DFT results

At the r2SCAN+U level, Co₂Mn₂VO₆(PO₄) (C2) (remark: not an altermagnet) shows a spin polarisation of the current along its most favourable direction of 0.00 %, a largest altermagnetic band splitting of 0.00 eV and a mean altermagnetic band splitting of 0.000 eV. At the DFT-r2SCAN level, LiBa₂BrO₆ (Fm3̄m) shows an enthalpy of formation of -1.57 eV atom⁻¹. At the DFT-r2SCAN level, LiNbFe2SiP (P4/nmm) (remark: the magnetic order is undecided) shows a largest site-resolved magnetic moment of 2.56 μ_B, a magnetization of 0.71 T, an absolute spin polarisation at the Fermi level of 15 % and an energy gain of the FM state over the most stable alternative spin configuration of 0.0 meV per magnetic atom. According to DFT-r2SCAN, Mn₂ZnAl (I4/mmm) has a cell volume per atom of 13.6 Å^3/atom. At the r2SCAN+rVV10 level, BaTi(BO₃)₂ (barium titanium borate) (R3̄c) shows a ρ_calc of 4.24 g/cm^3, a decomposition energy ΔEd (compound minus competing phases) of 7 meV/atom and an energy of cohesion of 6.78 eV atom⁻¹. At the r2SCAN+rVV10 level, BaAgBi (P63/mmc) shows a modulus of rigidity (G) of 26 GPa and an E of 65 GPa. According to DFT-r2SCAN, BaSrCu2S3 (Pmmm) has an enthalpy of formation of -1.46 eV atom⁻¹. According to DFT-r2SCAN, CoNi₇ (Fm3̄m) has a largest site-resolved magnetic moment of 1.96 μ_B, a magnetization of 0.95 T, an absolute spin polarisation at the Fermi level of 72 % and an energy gain of the FM state over the most stable alternative spin configuration of 74 meV per magnetic atom. According to r2SCAN+U, Cu2MoO5 (I41/a) has a largest altermagnetic band splitting of 0.48 eV, a mean altermagnetic band splitting of 0.133 eV and an energy by which the lowest altermagnetic ordering is favored over its best non-AM competitor of 2.7 meV per magnetic atom. At the DFT-r2SCAN level, Cu2Se (P43212) shows a ρ_calc of 6.98 g/cm^3, a decomposition energy ΔEd (compound minus competing phases) of 64 meV/atom and an energy of cohesion of 3.53 eV atom⁻¹. When Cu2Se (phase not stated) is measured, the density is 6.75 g/cm³ (303 K) and the cohesive energy is 3.34 eV per atom (heats of formation). At the DFT-r2SCAN level, Y₂Mo₂O₇ (Fd3̄m) shows a largest site-resolved magnetic moment of 1.14 μ_B, a magnetization of 0.34 T, an absolute spin polarisation at the Fermi level of 100 % and an energy gain of the FM state over the most stable alternative spin configuration of 30.3 meV per magnetic atom. According to AMSET (on r2SCAN's bands), Ca2AsI (R-3m) (light: 450, lifetime: 1, gap: HSE06, bands: semilocal) has an electron mobility in the cell of 25.5 cm2/V·s and a hole mobility in the cell of 7.0 cm2/V·s. According to DFT-r2SCAN, Ba2PtO2 (I4/mmm) has a net magnetic moment μ of 0.00 Bohr magnetons per atom. According to the learned potential PET-MAD, at its own relaxed structure and not DFT's, YIrB (P213) has a volume V after geometry optimisation with a machine-learned force field of 16.34 Å^3/atom, an E_f (MLIP energies, MLIP-relaxed geometries) of -0.820 eV atom⁻¹ and an energy relative to competing phases from a machine-learning potential at its own optimized geometries of 3 meV/atom. According to DFT-r2SCAN, Au₂RuO₅ (Imma) has an enthalpy of formation of -0.50 eV atom⁻¹. At the r2SCAN+U level, ZnMn3Ti2O8 (Imm2) shows a cell volume per atom of 11.4 Å^3/atom.